{"compound": "bare (111)-oriented copper surface", "system": "surface Cu atom (bonded to 9 Cu, and to B and Cl of the adsorbate; 0.1 Å above the adsorbate-free surface's top heavy atom; one of 3 alike) beside intact adsorbed BCl3, coverage = 1.14/nm2", "method": "PBEsol ΔSCF on r²SCAN+rVV10 geometries", "remark": "its lab check passed, but had no case like this", "BE(Cu 2p3/2) relative to the Fermi edge with single-line experimental calibration [eV]": 932.80, "XPS chemical shift of Cu 2p3/2 from the substrate component [eV]": -0.01}